Fe2CoNiPd4P4 (space group I-42m, no. 121), strained +6.75% in shear between [100] and [001] by MACE-MPA-0 (machine-learned potential) → E_strained − E_unstrained 9.309 meV atom⁻¹, shearing stress 3.373 GPa
GaAl5P5As (space group Cm, no. 8), (001) biaxial strain, ε = +1% by PET-OMAD-S (machine-learned potential) → E_strained − E_unstrained 2.093 meV atom⁻¹, mean in-plane stress σ∥ (positive = tensile) 1.599 GPa
ordered In0.8Ga0.2P0.2As0.8 (space group R3m, no. 160), (0001) biaxial strain, ε = +1.5% by r2SCAN meta-GGA → E_strained − E_unstrained 4.738 meV atom⁻¹, mean in-plane stress σ∥ (positive = tensile) 1.844 GPa
Ba3SrNb2O9 (space group P-3m1), +2.4% biaxial strain in the (0001) plane by PET-OMat-S+D3(BJ) (machine-learned potential) → E_strained − E_unstrained 9.665 meV atom⁻¹, mean in-plane stress σ∥ (positive = tensile) 4.036 GPa
galena (PbS) (space group Fm-3m), -2% biaxial strain in the (111) plane by r2SCAN meta-GGA → E_strained − E_unstrained 5.755 meV atom⁻¹, mean in-plane stress σ∥ (positive = tensile) -1.756 GPa
zirconium trisulphide (space group P21/m, no. 11), +2% axial strain in the [100] direction by GFN1-xTB (tight binding) (remark: doubtful: it relaxed to a cell whose proportions differ from the given one's by over 8%) → E_strained − E_unstrained 2.071 meV atom⁻¹, tension-positive uniaxial stress 1.651 GPa
Ge2STe (space group Cm), +1.5% biaxial strain in the (100) plane by DFT-LDA → E_strained − E_unstrained 3.196 meV atom⁻¹, mean in-plane stress σ∥ (positive = tensile) 1.531 GPa
double perovskite Sr2AlTaO6 (space group Fm-3m), -1.2% uniaxial strain along [001] by BEEF-vdW → E_strained − E_unstrained 1.354 meV atom⁻¹, tension-positive uniaxial stress -2.835 GPa
Sn3Pb3S2Se4 (space group C2, no. 5), (010) biaxial strain, ε = +0.5% by r2SCAN meta-GGA → E_strained − E_unstrained 0.408 meV atom⁻¹, mean in-plane stress σ∥ (positive = tensile) 0.469 GPa
Pb6S3SeTe2 (space group C2/m), +5.4% shear strain between [010] and [100] by GGA-PBEsol → E_strained − E_unstrained 14.12 meV atom⁻¹, shearing stress 2.936 GPa
MgCd5Te6 (space group C222, no. 21), strained +1.5% in shear between [010] and [001] by GGA-PBEsol → E_strained − E_unstrained 0.454 meV atom⁻¹, shearing stress 0.285 GPa
Al2NP (space group R3m, no. 160), (0001) biaxial strain, ε = -3.6% by r²SCAN+D3(BJ) → E_strained − E_unstrained 32.06 meV atom⁻¹, mean in-plane stress σ∥ (positive = tensile) -9.444 GPa
2H-tungsten(IV) selenide, strained +4.5% in shear between [11-20] and [0001] by PET-OMAD-S+D3(BJ) (machine-learned potential) → E_strained − E_unstrained 3.059 meV atom⁻¹, shearing stress 1.046 GPa
In2ZrF6 (space group C2/m, no. 12), -2% axial strain in the [100] direction by PET-MAD-S 1.6 (machine-learned potential) → E_strained − E_unstrained 0.917 meV atom⁻¹, tension-positive uniaxial stress -0.760 GPa
Ti3Cu4 (space group I4/mmm), +1% biaxial strain in the (001) plane by PET-OMat-S (machine-learned potential) → E_strained − E_unstrained 1.825 meV atom⁻¹, mean in-plane stress σ∥ (positive = tensile) 2.046 GPa
ordered Mg0.4Cd0.6S0.6Se0.4 (space group R3m, no. 160), (0001) biaxial strain, ε = -1.5% by PET-MAD-S 1.6+D3(BJ) (machine-learned potential) → E_strained − E_unstrained 3.285 meV atom⁻¹, mean in-plane stress σ∥ (positive = tensile) -1.415 GPa
Ba2InO3Br (space group P4/nmm, no. 129), +2% (001) biaxial strain, out-of-plane dimension fixed by r2SCAN meta-GGA → E_strained − E_unstrained 8.712 meV atom⁻¹, mean in-plane stress σ∥ (positive = tensile) 3.262 GPa
zircon lutetium vanadate, +1.2% axial strain in the [001] direction by GGA-PBEsol → E_strained − E_unstrained 1.444 meV atom⁻¹, tension-positive uniaxial stress 3.007 GPa
antiperovskite Sr3SnO (space group Pm-3m, no. 221), +1.6% axial strain in the [001] direction by MACE-MPA-0+D3(BJ) (machine-learned potential) → E_strained − E_unstrained 1.738 meV atom⁻¹, tension-positive uniaxial stress 1.292 GPa
ordered Mg0.125Zn0.875O (space group P3m1, no. 156), (0001) biaxial strain, ε = +3% by rigid-ion Morse (force field) → E_strained − E_unstrained 9.015 meV atom⁻¹, mean in-plane stress σ∥ (positive = tensile) 3.106 GPa
stannite-type Cu2HgSnS4, (001) biaxial strain, ε = -1.5% by r²SCAN+SOC → E_strained − E_unstrained 2.194 meV atom⁻¹, mean in-plane stress σ∥ (positive = tensile) -1.114 GPa
GeC (space group R-3m), +1.5% biaxial strain in the (10-10) plane by GFN1-xTB (tight binding) → E_strained − E_unstrained 5.997 meV atom⁻¹, mean in-plane stress σ∥ (positive = tensile) 4.806 GPa
K2NaLiSSe (space group Pmm2), +1% biaxial strain in the (100) plane by PET-MAD-S 1.6+D3(BJ) (machine-learned potential) → E_strained − E_unstrained 0.857 meV atom⁻¹, mean in-plane stress σ∥ (positive = tensile) 0.549 GPa
LiO (space group P42/mnm), -1.6% uniaxial strain along [100] by AM05 → E_strained − E_unstrained -0.193 meV atom⁻¹, tension-positive uniaxial stress 0.315 GPa
Pb3SnSe3Te (space group R3m), -2% biaxial strain in the (0001) plane by GFN1-xTB (tight binding) → E_strained − E_unstrained 5.269 meV atom⁻¹, mean in-plane stress σ∥ (positive = tensile) -1.577 GPa
Ru2Co2Ni (space group P2/m), -3% biaxial strain in the (001) plane, other dimensions held by HSE06 hybrid DFT (remark: doubtful) → E_strained − E_unstrained 40.85 meV atom⁻¹, mean in-plane stress σ∥ (positive = tensile) -16.64 GPa
Rb2SeBr4 (space group I4/mmm, no. 139), (110) biaxial strain, ε = +2% by r2SCAN meta-GGA → E_strained − E_unstrained 1.707 meV atom⁻¹, mean in-plane stress σ∥ (positive = tensile) 0.341 GPa
wurtzite GaN (space group P63mc), +4.5% shear strain between [0001] and [1-100] by DFT-LDA → E_strained − E_unstrained 6.579 meV atom⁻¹, shearing stress 4.069 GPa
ordered Mg0.5Zn0.5Te (space group P-4m2, no. 115), (001) biaxial strain, ε = -2.25% by DFT-LDA → E_strained − E_unstrained 5.468 meV atom⁻¹, mean in-plane stress σ∥ (positive = tensile) -1.330 GPa
indium(III) antimonide, (111) biaxial strain, ε = +1.5% by vdW-DF3-opt1 → E_strained − E_unstrained 3.531 meV atom⁻¹, mean in-plane stress σ∥ (positive = tensile) 1.209 GPa
ordered Mg0.75Zn0.25O (space group P-6m2, no. 187), +1% axial strain in the [11-20] direction by rigid-ion Morse (force field) → E_strained − E_unstrained 0.176 meV atom⁻¹, tension-positive uniaxial stress 0.502 GPa
MgB2GeO6 (space group R-3, no. 148), +4.5% (11-20) biaxial strain, out-of-plane dimension fixed by GGA-PBEsol → E_strained − E_unstrained 35.49 meV atom⁻¹, mean in-plane stress σ∥ (positive = tensile) 12.79 GPa